Simulation summary

r2SCAN+rVV10 run on Hg2InCl in Cmcm finished: n(Hg 5d) per atom summed over filled states = 10, mean energy of the filled mercury 5d states measured from the Fermi level = -7.21 eV, n(In 5s) per atom summed over filled states = 1.8, mean energy of the filled indium 5s states measured from the Fermi level = -3.88 eV, n(In 5p) per atom summed over filled states = 1.2, n(Cl 3p) per atom summed over filled states = 5.4
DFT (r2SCAN) run on Y3Sr4F17 in P1 finished: n(Y 4d) per atom summed over filled states = 0.9, centroid of the occupied Y 4d PDOS (E_VBM = 0) = -2.97 eV, n(F 2p) per atom summed over filled states = 5.7, centroid of the occupied F 2p PDOS (E_VBM = 0) = -2.00 eV
r2SCAN+rVV10 run on C12H10Cl2CuN2O5 in P-1 finished: n(C 2p) per atom summed over filled states = 2.4, centroid of the occupied C 2p PDOS (E_VBM = 0) = -5.52 eV, n(O 2p) per atom summed over filled states = 4.6, centroid of the occupied O 2p PDOS (E_VBM = 0) = -4.57 eV, n(Cl 3p) per atom summed over filled states = 5.6, centroid of the occupied Cl 3p PDOS (E_VBM = 0) = -1.81 eV
DFT (r2SCAN) run on SrCa2RhO5 in Immm finished: n(Rh 4d) per atom summed over filled states = 6.9, centroid of the occupied Rh 4d PDOS (E_VBM = 0) = -3.59 eV, n(O 2p) per atom summed over filled states = 5.2, centroid of the occupied O 2p PDOS (E_VBM = 0) = -2.83 eV